First-principles data

elementary step O2* → 2O* on Ir(111) in the presence of 3.1 acac* per nm², 1.61 nm² cell, acac: acetylacetonate by harmonic transition-state theory on rev-vdW-DF2 (remark: this method missed its lab check on clean surfaces' barriers; the layer rearranges into a lower form than its reference; an adsorbed state may be short-lived; the layer has a lower arrangement that the search missed; counts from the reactant's rearranged layer; the search may have missed a lower arrangement of the layer) -> log10 of the forward rate constant in s⁻¹ at 200 °C 12.6, log10 of the forward rate constant in s⁻¹ at 300 °C 12.7, log10 of the forward rate constant in s⁻¹ at 400 °C 12.8